DFT results

formula, symmetry, case, measured, functional, remark, result
ZrCeSb, I4/mmm, -, -, DFT-r2SCAN, -, cell volume per atom 28 Å^3/atom
BaAl2Ti2O8, P-3, -, -, Boltzmann equation in r2SCAN, -, "coherence fraction κC/(κP + κC) at 300 K from r2SCAN BTE calculations 8.59 %; ratio of κL in the most conductive direction to that in the least conductive at 300 K (Boltzmann transport, r²SCAN) 1.80; smallest eigenvalue of the κL tensor at 300 K (r2SCAN-BTE) 2.43 W/(m·K); average phonon linewidth-to-frequency ratio at 300 K from the Boltzmann transport equation with r2SCAN 2.07 %; average κL at 300 K (BTE, r2SCAN) 3.72 W/(m·K); r²SCAN κl,avg at T = 300 K and grain size d = 20 nm 2.31 W/(m·K)"
Ti₂CaS₄, P1̄, -, -, DFT-r2SCAN, -, theoretical band gap 0.0 eV
SnK₂P₂, Ibam, -, -, r2SCAN+rVV10, -, theoretical density 2.79 g/cm3; energy above the convex hull of competing phases 38 meV/atom; crystal binding energy relative to isolated atoms 2.95 eV per atom
ordered Mg₀.₅Zn₀.₅S, Pna2₁, -, -, DFT-HSE06, -, cell volume per atom 21 Å^3/atom
Al₂Zn₄Sr₃, C2/m, -, -, DFT-PBEsol, -, net spin moment 0.0 μ_B/atom
Bi₂Ag₄O₅, Pnna, -, -, r2SCANh, without LO-TO splitting, highest phonon wavenumber at q = 0 (without LO–TO splitting) 621 1/cm
Mo₄Gd₂O₁₅, P2₁/c, "gap: own, wavelength: 589, thickness: 30", -, "r2SCAN+U with independent particles and r2SCAN+U's gap, where absorption reaches 1 per μm", "by direct transitions alone, 0.16 eV above the indirect gap", absorption onset (α = 1 μm⁻¹) 3.62 eV
TlTeI₃, P1, -, -, DFT-HSE06, -, theoretical lowest direct bandgap 2.23 eV; theoretical E_gap with SO coupling 1.92 eV
CuRbBr₂ (0 1 1) surface, Cmcm, -, -, r2SCAN+rVV10, -, surface energy per unit area 0.2 J/m^2
Mo₂C (213̄1) surface, P3̄1m, -, Mo2C (phase not stated): work function 4.74 eV, DFT-r2SCAN, -, electron work function 4.1 eV
AlFeSr₂O₆, P4/mmm, -, -, r2SCAN+U, -, theoretical density 5.31 g/cm3; energy above the convex hull of competing phases 42 meV/atom; density of states at the Fermi level 0.27 per eV per atom